[r2SCAN+rVV10] amorphous HfO2 with 6.7 OH per nm², surface O atom (bonded to H and Hf, and to Zr of the adsorbate; level with the adsorbate-free surface's top heavy atom; one of 2 alike) beside reacted Zr(NMe2)4 (turned into C8H25N4Zr (with H from the slab, on Hf and O)), coverage 0.84 per nm² (remark: one small patch, and a learned potential made the glass; other products may be lower): O-H bond distance = 0.97 Å, O-Hf bond distance = 2.18 Å, d(O–Zr_ads) = 2.21 Å
[r2SCAN+rVV10] hydroxylated (-111) surface of monoclinic ZrO2 with 4.5 bridging OH groups per nm², surface O atom (bonded to H and Zr, and to C of the adsorbate; 0.7 Å above the adsorbate-free surface's top heavy atom) beside intact adsorbed hexafluoroacetylacetone (enol), coverage 0.75 per nm² (remark: at best metastable, as a reacted form is lower; a bond of the surface opens): O-H bond distance = 0.97 Å, O-Zr bond distance = 2.42 Å, d(O–C_ads) = 1.47 Å
[r2SCAN+rVV10] hydroxylated α-Al2O3(0001) termination with 15.3 μ-OH/nm², surface O atom (bonded to H and 2 Al, and to Hf of the adsorbate; donating an H bond to O; level with the adsorbate-free surface's top heavy atom; one of 2 alike) beside the adsorbed product of the step O-H* + Hf(MeCp)2Me(OMe) → O-Hf(MeCp)2(OMe)* + CH4, coverage 0.73 per nm² (remark: the product may have lower forms): O-H bond distance = 0.98 Å, d_min(O–Al) = 1.85 Å, d_max(O–Al) = 2.00 Å, d(O–Hf_ads) = 2.32 Å, H···O distance as donor D in D–H···O = 1.92 Å
[r2SCAN+rVV10] (101)-oriented α-cristobalite SiO2 with a single-silanol surface concentration of 4.9 × 10¹⁴ cm⁻², surface O atom (bonded to H and Si, and to B of the adsorbate; donating an H bond to O; 0.1 Å below the adsorbate-free surface's top heavy atom) beside intact adsorbed BCl3, coverage 0.61 per nm²: O-H bond distance = 0.99 Å, O-Si bond distance = 1.71 Å, d(O–B_ads) = 1.57 Å, H···O distance as donor D in D–H···O = 1.94 Å
[r2SCAN+rVV10] 4H-SiC(0001) with each outermost Si capped by one OH, surface O atom (bonded to H and Si, and to Hf of the adsorbate; donating an H bond to O; level with the adsorbate-free surface's top heavy atom; one of 3 alike) beside intact adsorbed HfI4, coverage 1.02 per nm² (remark: an idealized termination): O-H bond distance = 0.98 Å, O-Si bond distance = 1.70 Å, d(O–Hf_ads) = 2.30 Å, H···O distance as donor D in D–H···O = 2.19 Å
[r2SCAN+rVV10] H-terminated Si(111) (one H per top-layer Si atom), O atom (in OH; bonded to H, and to Si of the surface; one of 2 alike) of reacted H2O2 (split into 2 × OH (on Si)), coverage 0.87 per nm² (remark: other products may be lower): O-H bond distance = 0.96 Å, O–Si bond length to the surface = 1.66 Å, z − z(top heavy atom of the adsorbate-free surface) = 1.8 Å
[r2SCAN+rVV10] InGaZnO4 (amorphous, 6.9 surface OH per nm²), surface O atom (bonded to H and In, and to Al of the adsorbate; 0.2 Å above the adsorbate-free surface's top heavy atom) beside intact adsorbed AlMe2Cl, coverage 0.86 per nm² (remark: one small patch, and a learned potential made the glass; the surface is metastable, as it has a lower form; a bond of the surface opens): O-H bond distance = 0.97 Å, O-In bond distance = 2.16 Å, d(O–Al_ads) = 1.82 Å
[r2SCAN+rVV10] hydroxylated MgO(111), with 13.1 bridging OH per nm², surface O atom (bonded to H and 3 Mg, and to Hf of the adsorbate; 0.2 Å above the adsorbate-free surface's top heavy atom; one of 2 alike) beside the adsorbed product of the step O-H* + Hf(NMe2)4 → O-Hf(NMe2)3* + HNMe2, coverage 1.09 per nm² (remark: the product may have lower forms): O-H bond distance = 0.96 Å, d_min(O–Mg) = 2.08 Å, d_max(O–Mg) = 2.21 Å, d(O–Hf_ads) = 2.36 Å
[r2SCAN+rVV10] bare Ir(111), O atom (bonded to H and C, and to Ir of the surface; donating an H bond to O) of intact adsorbed acetylacetone (enol), coverage 0.98 per nm²: O-H bond distance = 1.01 Å, O-C bond distance = 1.41 Å, O–Ir bond length to the surface = 2.36 Å, H···O distance as donor D in D–H···O = 1.60 Å, z − z(top heavy atom of the adsorbate-free surface) = 2.3 Å
[r2SCAN+rVV10] clean TiN(100), O atom (bonded to H and S, and to Ti of the surface) of intact adsorbed MeSO3H, coverage 0.86 per nm² (remark: at best metastable, as a reacted form is lower): O-H bond distance = 0.98 Å, O-S bond distance = 1.63 Å, O–Ti bond length to the surface = 2.40 Å, z − z(top heavy atom of the adsorbate-free surface) = 2.3 Å
[r2SCAN+rVV10] gaseous hexafluoroacetylacetone (enol) (Hhfac), O atom (bonded to H and C; donating an H bond to O), isolated molecule: O-H bond distance = 1.01 Å, O-C bond distance = 1.31 Å, H···O distance as donor D in D–H···O = 1.60 Å
[r2SCAN+rVV10] hydroxylated w-ZnO(0001) with a bridging OH coverage of 5.6 nm⁻², surface O atom (bonded to H and 2 Zn; accepting an H bond from O; 0.2 Å above the adsorbate-free surface's top heavy atom) beside the adsorbed product of the step O-H* + GaMe3 → O-GaMe2* + CH4, coverage 0.92 per nm² (remark: the slab has an unscreened polarization field; the product may have lower forms): O-H bond distance = 0.96 Å, d_min(O–Zn) = 2.06 Å, d_max(O–Zn) = 2.07 Å, H···A distance as acceptor A in O–H···A = 2.19 Å
[r2SCAN+rVV10] gaseous methanol (MeOH), O atom (bonded to H and C), isolated molecule: O-H bond distance = 0.96 Å, O-C bond distance = 1.42 Å